1. ordered TiNi2Ga0.5Al0.5 in P-3m1, trigonal: DFT-r2SCAN average Bader volume of Ti 10.0 Å^3, average Bader volume of Ni 15.9 Å^3, average Bader volume of Ga 13.9 Å^3, average Bader volume of Al 6.8 Å^3
2. C12H8N2O5 in C2/c, monoclinic: r2SCAN+rVV10 mean Bader charge on carbon atoms 0.13 e, mean Bader charge on hydrogen atoms 0.13 e, mean Bader charge on oxygen atoms -0.64 e, mean Bader charge on nitrogen atoms 0.33 e
3. BaCa6O17P4 in R-3m, rhombohedral: DFT-r2SCAN effective mass of holes in the a–b plane 9.8 m₀
4. Li4CoFe3(PO4)4 in Pm: r2SCAN+U calculated minimum direct energy gap 2.65 eV
5. MnTaS4 in C2/m: r2SCAN+rVV10 Mn-site Vzz 2.58 ×10²¹ V/m², ηQ(Mn) 0.10, Mn quadrupolar coupling constant CQ (absolute value) 20.6 MHz, highest nuclear quadrupole resonance frequency of manganese 6.17 MHz, Ta-site Vzz 14.6 ×10²¹ V/m², ηQ(Ta) 0.82
6. Li3Cd2RhO6 in C2/m: DFT-r2SCAN 4d orbital population per Cd atom (occupied states) 9.9, occupied Cd 4d band centre relative to EF -7.16 eV, 4d orbital population per Rh atom (occupied states) 6.7, occupied Rh 4d band centre relative to EF -4.06 eV, 2p orbital population per O atom (occupied states) 5.1, occupied O 2p band centre relative to EF -2.84 eV
7. Ni3YZn2 in Cmmm, orthorhombic: DFT-r2SCAN real part of the dielectric constant at a wavelength of 633 nm -6.9, imaginary part of the relative permittivity at 633 nm 18
8. Au5CuSi in P4/mmm, tetragonal: DFT-r2SCAN reflectance at 450 nm 53 %, reflectance at 550 nm 70 %, reflectance at 633 nm 79 %, reflectance at 650 nm 79 %
9. YPdGa6 in P4/mmm: DFT-r2SCAN Ga–Ga nearest-neighbor distance 2.37 angstrom, nearest-neighbour Pd–Ga distance 2.55 angstrom, nearest-neighbour Y–Ga distance 3.25 angstrom
10. OsSi2Zr2 in P4/mbm, tetragonal: DFT-r2SCAN real part of the dielectric constant at a wavelength of 633 nm 12, imaginary part of the relative permittivity at 633 nm 23
11. Ag2F6Zr in P4_2/mnm, tetragonal: DFT-HSE06 calculated Eg 4.39 eV
12. GaLa2Sn8 in P4/mmm, tetragonal: DFT-r2SCAN nearest-neighbour Ga–Sn distance 3.08 angstrom, Sn–Sn nearest-neighbor distance 3.28 angstrom, nearest-neighbour La–Sn distance 3.30 angstrom